## Be5HgS3Se3 [P3m1, #156]
GW (G0W0 from r²SCAN) results
calculated band gap: 2.5 eV

## La2Sn2Te [R-3m, #166]
DFT-HSE06 results
calculated band gap: 0.0 eV

## α-magnesium sesquicarbide, under +4.5% shear between [001] and [010]
HISS results
calculated band gap: 2.8 eV

## Al4AsNSb2 [R3m, #160]
DFT-HSE06 results
calculated band gap: 0.0 eV

## GaLu3N [Pm-3m, #221]
vdW-DF2 results
calculated band gap: 0.0 eV

## ordered W0.4Mo0.6C [P-6m2, #187]
OFR2 results
calculated band gap: 0.0 eV

## rubidium hydrosulfide (RbHS) [Cmcm, #63], with the lattice vectors of KHS
DFT-PBEsol results
calculated band gap: 3.2 eV

## wurtzite cadmium selenide, under +1.12% shear between [1-100] and [0001]
r²SCANh results
calculated band gap: 1.6 eV
expt.: unstrained CdSe (hexagonal, P63mc): band gap = 1.74 eV

## Li4MgP2 [P42/mnm, #136]
TASK results
calculated band gap: 1.2 eV

## 8H-silicon carbide
DFT (LDA) results
calculated band gap: 1.7 eV
expt.: band gap = 2.86 eV (8H, indirect, exciton gap)

## Cu2SSeSnTe [P21, #4]
PBE0-1/3+SOC results
calculated band gap: 1.8 eV

## AlF6LiRb2 [P-3m1, #164], (11-20)-plane biaxial strain: -3%, cell clamped out of plane
DD-PBE0+SOC results
calculated band gap: 13.4 eV